DFT results

Crystal  Functional  Remark  Bond dissociation energy (BDE) at 0 K [eV]
the gas-phase dissociation NbFCl → NbCl + F  r2SCAN-D4//ωB97X-D3(BJ)  not checked against measurements  6.42
gas-phase dissociation TiMeF → TiMe + F  r2SCAN-D4//ωB97X-D3(BJ)  not checked against measurements  6.40
gas-phase dissociation ZnMe2(OMe2) → ZnMe2 + Me2O  ωB97M-V//ωB97X-D3(BJ)  not checked against measurements  0.25
gas-phase dissociation GeMe2(NMe2) → GeMe2 + NMe2  r2SCAN-D4//ωB97X-D3(BJ)  not checked against measurements; a structure keeps a stray imaginary mode  2.04